DFT results

Ba$_{3}$Gd$_{2}$Te$_{2}$O$_{12}$ [Pn$\bar{3}$m, No. 224], temperature: 300
functional: Boltzmann equation in PET-OMat, on a structure that the potential relaxed and DFT didn't
share of the lattice thermal conductivity that is tunnelling between modes at 300 K by the Boltzmann equation in a learned potential: 15.22 %
share of the heat-carrying phonons' scattering that is by four-phonon collisions at 300 K by the Boltzmann equation in a learned potential: 9.2 %
free path beyond which half of the heat is carried at 300 K by the Boltzmann equation in a learned potential: 18.9 nm
lattice thermal conductivity along a at 300 K by the Boltzmann equation in a learned potential: 2.61 W/(m K)
lattice thermal conductivity along b at 300 K by the Boltzmann equation in a learned potential: 2.61 W/(m K)
lattice thermal conductivity along c at 300 K by the Boltzmann equation in a learned potential: 2.61 W/(m K)

Rh$_{2}$Sb [Pnma, No. 62]
functional: DFT-r2SCAN
density: 11.26 g/cm³
energy above competing phases: 6 meV/atom
cohesive energy: 4.82 eV/atom
states at Fermi level: 0.61 per eV per atom

CuBeO2 [P42/mmc], temperature: 300, grain: 20
functional: Boltzmann equation in r²SCAN+U
remark: without scattering by spins
mean lattice thermal conductivity at 300 K by the Boltzmann equation in r2SCAN+U: 70.65 W/(m K)
lattice thermal conductivity in its worst direction at 300 K by the Boltzmann equation in r2SCAN+U: 44.19 W/(m K)
ratio of the best direction's lattice thermal conductivity to the worst's at 300 K by the Boltzmann equation in r2SCAN+U: 1.90
mean lattice thermal conductivity in r2SCAN+U at 300 K in grains of 20 nm: 18.9 W/(m K)

ThSn$_{2}$O$_{6}$ [Pca2$_{1}$, No. 29]
functional: DFT-r2SCAN
net magnetic moment: 0.0 μB per atom

Ba2SrOs3Ir3B6 [I-4m2]
functional: DFT-r2SCAN
shear modulus: 53 GPa
Young's modulus: 136 GPa

Sr2LaZnTe2 [P-3m1], wavelength: 633, thickness: 10
functional: DFT-r2SCAN
mean absorption of a small sphere in water from 700 to 1350 nm: 18.3 μm² per μm³
mean ε2 of the transitions between bands from 800 to 2500 nm: 15.5

CsKSb [Pnma, No. 62]
functional: r²SCAN+rVV10
bulk modulus: 14 GPa

BeB$_{2}$O$_{4}$ [R$\bar{3}$, No. 148], temperature: 300, grain: 20
functional: DFT-HSE06
lattice thermal conductivity along c at 300 K by the Boltzmann equation in HSE06: 135.43 W/(m K)

HfTi$_{2}$TaN$_{4}$ [Cmcm, No. 63]
functional: DFT-r2SCAN
formation energy: -1.7 eV per atom

Li$_{2}$Ga$_{3}$AlAs$_{2}$Te$_{4}$ [Cm, No. 8]
functional: DFT-r2SCAN
density: 4.63 g/cm³
energy above competing phases: 37 meV/atom
cohesive energy: 3.15 eV/atom

SeS$_{2}$ [P$\bar{3}$m1, No. 164]
functional: HSE06+D3
electronic permittivity: 19.77
lowest optical vibration at Γ: -141 cm⁻¹
highest vibration at Γ, with the longitudinal shift: 371 cm⁻¹

Sr$_{8}$Be$_{2}$GeSi$_{5}$O$_{16}$(BO$_{3}$)$_{4}$ [P2, No. 3]
functional: DFT-r2SCAN
remark: without LO-TO splitting
highest zone-center phonon frequency: 1374 cm⁻¹